With DFT (PBE), we obtain for the intermetallic LiSc₂Ga₂ (100) surface [P4/mbm] (film 13.7 angstroms in thickness) a calculated band gap of 0.00 eV.

With DFT (r2SCAN), we obtain for the TaGe₂Sb (11-20) surface [R3m] (film 7.3 angstroms in thickness) (remark: doubtful: it includes the strain energy of another functional's geometry) a surface energy of 0.65 J/m2.

With DFT (PBEsol), we obtain for the zinc-blende BP (110) surface (film 4.8 angstroms in thickness) (remark: doubtful: it includes the strain energy of another functional's geometry) a surface energy of 2.19 J/m2.

Calculations on the (110) surface of zinc-blende ScN [F-43m] (10.3 Å film) with DFT (r2SCAN) yield an ionization energy of 3.72 eV.

Calculations on intermetallic RuCoNi [P2₁/m] with DFT (PBEsol) yield a shortest distance between two atoms of 2.469 Å.

With r2SCAN+SOC, we obtain for ThOs2Si2 [I4/mmm] a density of states within about 0.2 eV of the Fermi level of 0.474 states/eV per atom.

Calculations on the (0001) surface of Ni3S2 [R32] (7.0 Å film) with DFT (PBEsol) yield a surface energy of 1.54 J/m2.

With rev-vdW-DF2, we obtain for an isolated sheet of WTeS [C2/m] (1 layer thick) an ionization energy of 5.00 eV.

With HSE06@PBE, we obtain for CdHgZn6S8 [P3m1] a calculated widest gap near the Fermi level of 1.841 eV and a calculated gap between filled and empty levels of 1.841 eV.

With DFT (PBE), we obtain for the (100) surface of khatyrkite (Al₂Cu) (film 6.1 angstroms in thickness) a work function of 4.54 eV.

With DFT (PBEsol), we obtain for the CsCl-type MgSc (110) surface (film 15.1 angstroms in thickness) a density of states within about 0.2 eV of the Fermi level of 1.392 states/eV per atom.

With rSCAN, we obtain for the intermetallic Pt₂Al₃ (10-10) surface [P-3m1] (film 3.6 angstroms in thickness) (remark: doubtful: it includes the strain energy of another functional's geometry) a surface energy of 2.01 J/m2.

With PBE+D3(BJ), we obtain for Sb substituting for Se (next to 3 Nb) in NbWS2Se2 [P3m1] (1 in 8) a lattice constant a of 3.247 Å, a lattice constant c of 12.68 Å, a mean distance from the doped site to its 3 nearest neighbours of 2.954 Å and a change in volume per atom of 0.437 %.

With DFT (LDA), we obtain for the (010) surface of Ge5Si3C2 [Cm] (5.5 Å film) a density of states within about 0.2 eV of the Fermi level of 0.346 states/eV per atom.

Calculations on the CsICl₂ (11-20) surface [R-3m] (film 9.0 angstroms in thickness) with DFT (LDA) yield a surface energy of 0.15 J/m2.

Calculations on the (010) surface of TiSi (titanium silicide) [Cmmm] (film 16.5 angstroms in thickness) with LDA (VWN) yield a density of states within about 0.2 eV of the Fermi level of 0.652 states/eV per atom.